First-principles data

At the DFT-LDA level, CaCu2O3 in Pmmn shows an electronic density of states near the Fermi level (within about 0.4 eV) of 0.287 states/eV per atom.
According to HSE06 hybrid DFT, AlGa5P2As4 in C2/m has an atomic volume of 18.1 Å^3/atom.
According to DFT (PBEsol), the TiCoPtGa (100) surface in I-4m2, tetragonal (3.9 Å film) has a surface energy per unit area of 2.19 J/m^2.
According to rVV10, a 2D sheet of ordered Zr0.5Ti0.5Se2 in C2/m, monoclinic (1 layer) has a WF of 5.46 eV.
At the PBEsol+DMFT level, a neutral scandium-site vacancy (VSc) in ScCo4Al3 in P4/mmm, tetragonal (32-atom cell) shows a largest screened d-shell local moment in the paramagnetic phase of 0.106 μ_B and a maximum instantaneous local moment of a d shell of 1.364 μ_B.
At the GFN1-xTB (tight binding) level, a neutral C vacancy (site 2 of 4) in Ge2Si3C2 in Cm (42-atom cell) shows an electronic density of states near the Fermi level (within about 0.4 eV) of 0.137 states/eV per atom.
According to TM, hafnium substituting for calcium (HfCa) in ordered Ba0.5Ca0.5PtGa in P-3m1, trigonal (1 in 4) (remark: doubtful: it includes the strain energy of another functional's geometry) has a substitution energy E_sub of -0.64 eV.
According to r2SCAN meta-GGA, a neutral Cs vacancy in CsMg4Bi3 in P4/mmm (32-atom cell) has an average outward breathing displacement of the defect's nearest neighbours of -0.006 angstrom and a maximum displacement of a host atom from its unrelaxed position of 0.067 angstrom.
According to rev-vdW-DF2, tin substituting for tellurium (SnTe) in PtTe in R-3m, rhombohedral (1 in 14) (remark: doubtful: it includes the strain energy of another functional's geometry) has a substitution energy E_sub of 0.19 eV.
According to EAM (force field), the Ti6CoCu (100) surface in I4/mmm, tetragonal (8.4 Å film) has a surface energy per unit area of 1.49 J/m^2.
According to HSE06+D3, Te2O2SeS in Pm, monoclinic has an atomic volume of 20.5 Å^3/atom.
According to DD-r²SCANH, a neutral barium-site vacancy (VBa) in BaSr2S3 in P-3m1, trigonal (24-atom cell) (remark: doubtful) has a net magnetic moment of the simulation cell (spin only) of 1.982 μ_B.